Computed values

anhydrous copper nitroprusside (FeCuC₅N₆O), (110) plane strained biaxially by -0.8%; DFT-PBEsol; net spin moment 0.07 μB per atom
Cs₂SI₂Br₄ [I4/mmm, no. 139]; DFT-PBEsol; bulk modulus B_0 12 GPa
CsLiCdSe₂ [Cm, no. 8]; PET-MAD-S 1.6 (machine-learned potential); volume per atom 29.0 Å³ per atom
Sc₃Ru₂Pt [P4/mmm, no. 123]; PBEsol+DMFT; largest local d moment surviving at long times in the paramagnet 0.053 μB; max. instantaneous d moment 1.421 μB; ratio of the quasiparticle effective mass to the band mass 1.049